Compound  Space group  Theory  Result
Pt3Pd2Nb  No. 11  DFT-r2SCAN  avg. Bader charge (Nb) 1.68 e; avg. Bader charge (Pd) -0.15 e; avg. Bader charge (Pt) -0.46 e
Bi4Ca10O3  No. 139  r2SCAN+rVV10  avg. Bader charge (Ca) 1.34 e; avg. Bader charge (Bi) -2.19 e; avg. Bader charge (O) -1.56 e
GaAu4Sb  No. 2  DFT-r2SCAN  avg. Bader charge (Au) -0.35 e; avg. Bader charge (Ga) 0.74 e; avg. Bader charge (Sb) 0.65 e
Co9Cu3O16  No. 21  r2SCAN+U  avg. Bader charge (Cu) 1.22 e; avg. Bader charge (Co) 1.50 e; avg. Bader charge (O) -1.07 e
Sr4B2O8  No. 2  DFT-r2SCAN  avg. Bader charge (Sr) 1.63 e; avg. Bader charge (B) 2.38 e; avg. Bader charge (O) -1.41 e
SrLiKCl4  No. 11  r2SCAN+rVV10  avg. Bader charge (K) 0.87 e; avg. Bader charge (Li) 0.89 e; avg. Bader charge (Sr) 1.63 e; avg. Bader charge (Cl) -0.85 e
bcc Cr  -  DFT-r2SCAN  avg. Bader charge (Cr) 0.00 e
HfRhIrGa  I-4m2  DFT-r2SCAN  avg. Bader charge (Hf) 1.79 e; avg. Bader charge (Rh) -0.82 e; avg. Bader charge (Ir) -1.40 e; avg. Bader charge (Ga) 0.43 e
CrNb2O6  C2/c  r2SCAN+U  avg. Bader charge (Cr) 1.48 e; avg. Bader charge (Nb) 2.88 e; avg. Bader charge (O) -1.21 e
TlLaS2O6  No. 15  DFT-r2SCAN  avg. Bader charge (Tl) 0.80 e; avg. Bader charge (La) 2.31 e; avg. Bader charge (S) 2.61 e; avg. Bader charge (O) -1.39 e
Al3Pt2Y  No. 191  DFT-r2SCAN  avg. Bader charge (Y) 1.78 e; avg. Bader charge (Pt) -3.33 e; avg. Bader charge (Al) 1.62 e
BiSn5La8  No. 82  DFT-r2SCAN  avg. Bader charge (La) 1.36 e; avg. Bader charge (Sn) -1.85 e; avg. Bader charge (Bi) -1.64 e
InAu2Ca5  No. 140  DFT-r2SCAN  avg. Bader charge (Ca) 1.31 e; avg. Bader charge (Au) -1.88 e; avg. Bader charge (In) -2.78 e
Pt12Mn3Sb  No. 123  DFT-r2SCAN  avg. Bader charge (Mn) 1.13 e; avg. Bader charge (Pt) -0.37 e; avg. Bader charge (Sb) 1.05 e
Al12GaZn3  No. 123  DFT-r2SCAN  avg. Bader charge (Zn) -0.62 e; avg. Bader charge (Ga) -0.89 e; avg. Bader charge (Al) 0.23 e
CoCrSe2  Pmm2  r2SCAN+rVV10  avg. Bader charge (Co) 0.43 e; avg. Bader charge (Cr) 1.03 e; avg. Bader charge (Se) -0.73 e